| Crystal | Symmetry | Case | Theory | Remark | Result | expt. |
|---|---|---|---|---|---|---|
| Ga6AlSb7 | Imm2 | (001) biaxial strain, ε = -0.5% | DFT (PBEsol) | doubtful: the gap is so narrow that the bands may be inverted | hole effective mass (harmonic mean over directions) 0.040 mₑ | - |
| SiC3 | R3m | (0001) biaxial strain, ε = +0.75% | MEAM (force field) | - | energy difference ΔE with respect to the unstrained lattice 1.613 meV/atom; half-trace of the in-plane stress tensor (compression negative) 4.682 GPa | - |
| Hg4SeTe3 | R3m | uniaxial strain ε = -0.5% along [0001] | DFT (PBE) | - | lattice parameter a 4.654 angstrom; cell length c 45.23 angstrom; ρ 7.422 g/cm³; mean nearest-neighbour distance 2.816 angstrom; shortest Te–neighbor distance in the first coordination shell 2.864 angstrom; longest Te bond length in the first coordination shell 2.888 angstrom | - |
| ferroelectric orthorhombic zirconia | - | (001) biaxial strain, ε = -1% | rigid-ion Morse (force field) | - | energy difference ΔE with respect to the unstrained lattice 4.502 meV/atom; half-trace of the in-plane stress tensor (compression negative) -6.396 GPa | - |
| wurtzite aluminum nitride | P63mc | cell parameters taken from GaN | PBE0 | - | calculated energy band gap 5.3 eV | unstrained AlN (wurtzite, P63mc): band gap 6.0 eV (300 K) |
| PbCaZrSnO6 | F-43m | - | DFT (PBEsol) | - | calculated minimum vertical band gap 3.255 eV | - |
| FeB-type TiSi | Pnma | +3% uniaxial strain along [100] | DFT (PBEsol) | - | atomic volume 15 A^3/atom | - |
| WMoTe4 | - | 2D sheet, in-plane strain: +1%, biaxial | optB86b-vdW | - | calculated minimum vertical band gap 1.038 eV | - |
| cesium sodium yttrium chloride | Fm-3m | - | GW (G0W0@PBE) | - | calculated energy band gap 8.0 eV | - |
| GeSi2O6 | C2 | (100) biaxial strain, ε = +1.5% | DFT (PBE) | - | conduction-band effective mass 0.55 mₑ | - |
| β-MgCl2 | P-3m1 | +1.5% biaxial strain in the (0001) plane, other dimensions held | PBEsol+D3(BJ) | - | lowest q = 0 optical phonon frequency ν_opt (minus sign if imaginary) 169.7 cm-1 | - |
| Ba3SrZr2Nb2O12 | I4mm | uniaxial strain ε = -0.5% along [001] | DFT (PBEsol) | - | density of states N(E) averaged over approximately E_F ± 0.4 eV 0.195 states/eV per atom; energy difference ΔE with respect to the unstrained lattice 0.368 meV/atom; uniaxial stress σ (positive in tension) -1.530 GPa | - |
| SnSi2Ge3 | P3m1 | uniaxial strain ε = -2% along [0001] | SevenNet-l3i5 (machine-learned potential) | - | energy difference ΔE with respect to the unstrained lattice 2.642 meV/atom; uniaxial stress σ (positive in tension) -1.754 GPa | - |
| LiGaSSe | - | 2D sheet | DFT (PBEsol) | - | density of states N(E) averaged over approximately E_F ± 0.2 eV 1.101 states/eV per atom | - |
| RuFeNiAl | F-43m | +1.6% uniaxial deformation along [111], cell otherwise fixed | DFT (PBE) | - | density of states N(E) averaged over approximately E_F ± 0.2 eV 0.804 states/eV per atom; average Fermi velocity 2.362 10⁵ m/s; DOS spin polarization near E_F -63.60 %; largest on-site spin moment 2.940 μB; energy difference ΔE with respect to the unstrained lattice 3.163 meV/atom; uniaxial stress σ (positive in tension) 5.192 GPa | - |
| LaBrCl2 | Pm | - | PBEsol0 | - | calculated minimum vertical band gap 5.868 eV | - |
| PbSi6C7 | R3m | (0001) biaxial strain, ε = -1.5% | DFT (PBEsol) | - | atomic volume 11 A^3/atom | - |
| GaAl2As3 | P3m1 | +2.4% biaxial (0001) strain at constant perpendicular cell length | PET-MAD-S 1.6+D3(BJ) (machine-learned potential) | without LO-TO splitting | highest optical phonon frequency at Γ 371 cm-1 | - |
| barium calcium tungstate | I4/m | (110) biaxial strain, ε = -1.2% | DFT (PBEsol) | - | energy difference ΔE with respect to the unstrained lattice 3.910 meV/atom; half-trace of the in-plane stress tensor (compression negative) -3.389 GPa | - |
| Li2CdGeO4 | C2/m | - | DFT (PBEsol) | - | mean bond length between the Cd site and its 6 nearest neighbours 2.304 angstrom | - |
| rock-salt tin arsenide | - | - | AM05 | - | atomic volume 24 A^3/atom | - |
| K4BePAs | R3m | +2.25% shear strain between [1-100] and [0001] | GLLB-SC | - | conduction-band effective mass 0.36 mₑ | - |
| CdSc2SnO6 | P-6m2 | cell parameters taken from CdIn2SnO6 | rev-vdW-DF2 | - | density of states N(E) averaged over approximately E_F ± 0.2 eV 0.072 states/eV per atom | - |
| InScO3 | C2/m | - | r2SCAN meta-GGA | - | mean bond length between the Sc site and its 6 nearest neighbours 2.151 angstrom | - |